With TASK, we obtain for an Sb-for-Si substitution at the (Si2O)≡Si• dangling-bond site near Al₂O₃ on Si(001) (0.6 Å deep in Si, interface 2, bottom Si(001)/Al₂O₃ interface) (remark: one site in one model; shallow levels aren't counted) a stable charge with the Fermi level at the VBM of Si of -1 e and a stable charge with the Fermi level at the CBM of Si of -2 e.
With rev-vdW-DF2, we obtain for the band of the umbrella of CH3 bonded to Si (3 modes per cell) at the reacting site after the step SiMe3Cl → SiMe3* + Cl* on bare (100) surface of TiN (in-plane cell area of 1.2 nm²) (remark: not checked against measurements; the product may have lower forms) an infrared intensity (per cell, field normal to the surface) of 11 km/mol.
With r2SCAN, we obtain for the (Sc_Si + F_C) complex in 4H-SiC (space group No. 186) (4H polytype, charge -1, C1 symmetry, atom: the defect's F, with 1 Si and 1 Sc as neighbours) a bond angle Si-F-Sc of 136 degrees.
With transition-state theory on r²SCAN+rVV10, we obtain for the etch step (*Si)(*SiH)2SiF + HF(g) + NH3(g) → (*SiH)2SiF2 + *SiH + NH3(g) (HF breaking the Si-Si back bond, with NH3 as the proton's relay) on H-Si(110) surface with each top Si atom singly terminated (simulation cell of 1.25 nm²) (remark: this method missed its lab check on barriers; the saddle may be that of another motion) a log10 of the rate constant of crossing the barrier in s⁻¹ (from the adsorbed state, 25 °C) of -9.5, a log10 of the rate constant of crossing the barrier in s⁻¹ (from the adsorbed state, 250 °C) of -0.8 and a log10 of the rate constant of crossing the barrier in s⁻¹ (from the adsorbed state, 600 °C) of 3.7.
With transition-state theory on RPBE//r²SCAN+rVV10, we obtain for the reaction Ta-O-H* + InMe3 → Ta-O-InMe2* + CH4 (next cycle's ligand exchange; following O-H* + TaCl5 → O-TaCl4* + HCl and then O-TaCl4* + H2O → O-TaCl3(OH)* + HCl and then O-TaCl3(OH)* + H2O → O-TaCl2(OH)2* + HCl and then O-TaCl2(OH)2* + H2O → O-TaCl(OH)3* + HCl and then O-TaCl(OH)3* + H2O → O-Ta(OH)4* + HCl; the grafted Ta is bonded to one O and one OH of the surface) on hydroxylated α-cristobalite SiO₂(101) (single silanols, 4.9 OH/nm²) (in-plane supercell area of 1.63 nm²) (remark: r2SCAN+rVV10 missed its lab check on barriers) a log10 of the rate of crossing the barrier in s⁻¹ (from the gas at 1 Torr, per free site, 400 °C) of -4.9.
Calculations on the reaction B(C2H5)3(g) + NH2* → NH(B(C2H5)2)* + C2H6(g) (exchange with a surface group; the two bonds swap partners) at a surface Ga atom on H/GaN(0001), with the reaction site excluded from the H coverage (H adatoms at 0.75 per surface atom, one of them on an adjacent Ga, 1.05 nm² cell) with RPBE//r²SCAN+rVV10 (remark: not checked against measurements; the surface rearranged as it relaxed) yield an activation barrier (from an intermediate) of 1.60 eV, a transition-state energy (relative to the separated reactants) of 1.40 eV and a reverse barrier (from the adsorbed products) of 1.44 eV.
With r2SCAN, we obtain for N on O's site next to N on O's site in rutile SnO2 (space group P42/mnm) (charge -1, Cs but nearly C2h symmetry) a mean distance from N to 3 Sn neighbours (for the defect's N with the shorter distance to its nearest Sn) of 2.045 Å, a mean distance from N to 3 Sn neighbours (for the defect's N with the longer distance to its nearest Sn) of 2.086 Å and a net spin moment of 1 μB.
With DD-PBE0 on HSE06 geometries, we obtain for Hf on Al's site next to a vacancy of Al in theta-Al2O3 (space group C2/m) (charge +1, spin 3/2, on the Al site with 4 O at a mean 1.77 Å and the Al site with 4 O at a mean 1.77 Å, about Cs symmetry, nucleus: Hf with 6 O at 1.98 to 2.16 Å, part of the defect, 3.41 Å from the atom with the most spin) (remark: the ground state is unsure; the isotropic part lacks core polarization) an isotropic ¹⁷⁷Hf hyperfine coupling a of -5.83 MHz and an axial ¹⁷⁷Hf hyperfine coupling b (A∥ = a + 2b) of 0.74 MHz.
With HSE06, we obtain for the (Cuᵢ + In_Hf) complex in monoclinic HfO₂ (space group No. 14) (charge -1, spin 1/2, about C1 symmetry, nucleus: O with 4 Hf at 2.09 to 2.30 Å and 1 Cu at 2.27 Å, 2.27 Å from the atom with the most spin) (remark: this charge is never the stable one) a principal ¹⁷O hyperfine value (smallest in size) of -38.0 MHz, a principal ¹⁷O hyperfine value (middle in size) of -38.2 MHz, a principal ¹⁷O hyperfine value (largest in size) of -67.3 MHz and a core-polarization part of the isotropic ¹⁷O hyperfine coupling of 7.20 MHz.
With LAK on r²SCAN geometries, we obtain for a Zn atom (bonded to 4 O; 3.93 Å from the defect) at an O vacancy holding one H (charge +1; as H on metal; the missing O was bonded to 2 In, 1 Ga and 1 Zn; nearest metals Ga at 1.7 Å, In at 2.2 Å, In at 2.5 Å, Zn at 2.5 Å and Ga at 3.2 Å) in amorphous In-Ga-Zn oxide (In:Ga:Zn = 2:1:3) (remark: such values missed their lab check; a learned potential made the glass) a quadrupole coupling C_Q of ⁶⁷Zn of -20.5 MHz.
With PBE0-D3(BJ)//ωB97X-D3(BJ), we obtain for the product complex of the gas-phase ligand exchange RuOF4 + AlH(CH3)2 → RuH(O)F3 + Al(CH3)2F (singlet) (remark: not checked against measurements) an enthalpy at 298 K relative to the separated reactants of -331.3 kJ/mol.
With r²SCAN + Kubo-Greenwood on PBEsol geometries, we obtain for a-Ru₅₀Zr₅₀ (quenched from the melt, no thermal motion) (remark: this method missed its lab check on glasses; a learned potential made the glass) a residual resistivity of 163 μΩ cm.
Calculations on the point defect Pt_Al in w-AlN (charge -2, spin 1/2, about C1 symmetry, nucleus: Al with 4 N at 1.88 to 1.89 Å, 5.08 Å from the atom with the most spin) with PBEsol on HSE06 geometries yield a quadrupole coupling eQVzz/h of ²⁷Al of 0.24 MHz and a net spin on the atom (in its Voronoi cell) of 0.004 electrons.
With B3LYP-D4/C-PCM, we obtain for the second transition state in the aqueous cleavage of the Si-O bond of Si(OH)2F-OSiH3 (a cluster model of SiO2) by HF2⁻ (4 further explicit waters, etchant at 1 mol/L, associative path; at this point: H transfer) a Si-O distance (bond to the leaving group) of 1.886 Å and a magnitude of the imaginary frequency of 151 cm-1.
Calculations on a Ga atom (bonded to 4 O at 1.85 to 1.89 Å) (the highest in coupling of 3 such) in amorphous oxide of In and Ga in the atomic ratio 1:5 (melt-quench model no. 7, without defects) with r²SCAN with semicore states (remark: such values missed their lab check; a learned potential made the glass) yield a quadrupole coupling C_Q of ⁷¹Ga of 24.2 MHz.
With RPBE + harmonic transition-state theory on rescaled r²SCAN geometries and vibrations, we obtain for carbon hopping between interstitial positions in ZrSi₂ (space group No. 63) (along [001], the fastest diffusion direction) (remark: not checked against measurements; the barrier within one plane is at rougher settings; the barrier for three-dimensional diffusion is at rougher settings; one hop wasn't confirmed by a DFT saddle, so a barrier may be higher; most of the impurity would be trapped at vacancies, so a measured diffusivity would be lower) a log10 of the diffusivity in m²/s (100 °C) of -20.7, a log10 of the diffusivity in m²/s (400 °C) of -14.1, a log10 of the diffusivity in m²/s (800 °C) of -11.1, an activation energy of diffusion (Arrhenius slope at 400 °C) of 1.08 eV and a log10 of the diffusion prefactor D0 in m²/s (400 °C) of -6.0.
With RPBE//rev-vdW-DF2, we obtain for SiH₃CH₃* → CH₃* + SiH₃* on tetragonal MoSi₂(112) (Si-terminated) with 9.7 CO/nm² preadsorbed (in-plane cell area 1.24 nm²) (remark: the layer has a lower arrangement that the search missed; the barrier may be too high, as the path starts above the reactants' lowest state; the surface itself rearranges; counts from the reactant's rearranged layer; the top may be too high, as its layer is in a higher form than the reactant's; may include a further rebuilding of the surface; only an estimate, as no saddle converged) an energy of the transition state relative to the gas-phase reactant of 3.20 eV.
Calculations on the product complex of the gas-phase protolysis Mo((CH3)3CN)2(N(CH3)2)2 + CH3CH(CH3)OH → Mo(CH3CH(CH3)O)((CH3)3CN)2(N(CH3)2) + HN(CH3)2 (in the singlet electronic state) with ωB97M-V//ωB97X-D3(BJ) (remark: not checked against measurements) yield an enthalpy at 298 K relative to the separated reactants of -72.1 kJ/mol.
With PBEsol with a finer k-mesh on r²SCAN+rVV10 geometries, we obtain for a shorted capacitor of wurtzite Al0.86Sc0.14N (0001) between N-ended VN(111) electrodes (8 cation planes thick, ordered alloy with zigzag chains of the rarer cation, rock-salt VN strained to fit the film, abrupt single-domain model) (remark: the same calculation in r2SCAN+rVV10 missed its lab check; an electrode reconstructed; includes any change in the interface's bonding) a change in the electron barrier on polarization switching (pointing away from the electrode minus toward it) of -0.14 eV.
With ωB97M-V//ωB97X-D3(BJ), we obtain for the gas-phase conversion of VOCl₃ to VO(SiCl₃)Cl₂ via silylation by Si₂Cl₆ with release of SiCl₄ (remark: not checked against measurements; a species has a lower, rearranged form) a reaction enthalpy at 298 K of -3.0 kJ/mol, a Gibbs energy of reaction at 100 °C and 1 bar of -4.8 kJ/mol, a Gibbs energy of reaction at 200 °C and 1 bar of -5.1 kJ/mol, a Gibbs energy of reaction at 300 °C and 1 bar of -5.4 kJ/mol and a Gibbs energy of reaction at 400 °C and 1 bar of -5.6 kJ/mol.
With r2SCAN, we obtain for platinum hopping between interstitial positions in cubic BAs (space group No. 216) (path: the lowest for long-range travel, charge 0) (remark: not checked against measurements) a migration barrier at a hydrostatic volume change of -1.5% of 1.147 eV, a migration barrier at a hydrostatic volume change of +1.5% of 0.994 eV, a migration barrier at -2% biaxial strain in the (001) plane in the most favourable orientation of 1.146 eV, a migration barrier at +2% biaxial strain in the (001) plane in the most favourable orientation of 0.848 eV and a migration barrier at -1% strain under uniaxial stress along [110] in the most favourable orientation of 1.014 eV.
Calculations on gaseous SnEtCl3 (name: trichloro(ethyl)tin) with binary-encounter-Bethe (BEB) theory on G0W0 levels//ωB97X-D3(BJ) (remark: not checked against measurements) yield an electron-impact ionization rate coefficient (Maxwellian electrons, kT = 2 eV) of 3.2e-16 m³/s, an electron-impact ionization rate coefficient (Maxwellian electrons, kT = 3 eV) of 3.3e-15 m³/s, an electron-impact ionization rate coefficient (Maxwellian electrons, kT = 5 eV) of 2.5e-14 m³/s and an electron-impact ionization rate coefficient (Maxwellian electrons, kT = 10 eV) of 1.4e-13 m³/s.
With RPBE//rev-vdW-DF2, we obtain for BH₃(ads) → BH₂(ads) + H(ads) on Rh(211) at a Cl precoverage of 5.6 nm⁻² (in-plane cell area 1.07 nm²) (remark: the top lies below the separated reactants or products) an activation barrier from the adsorbed reactant of -0.11 eV, a reverse activation barrier from the separately adsorbed products of 0.39 eV and an energy of the transition state less that on the clean surface, both relative to the gas of 0.99 eV.
With RPBE on r²SCAN geometries, we obtain for Zn_Ru substitutional defect in amorphous Ru₇₂B₂₈ (site average) (remark: not checked against measurements; a learned potential made the glass; other atoms move most in some hops; some hops end in hardly any well; sites were chosen for an easy hop of the host's atom) a barrier to hop into a neighbouring Ru vacancy of 0.43 eV.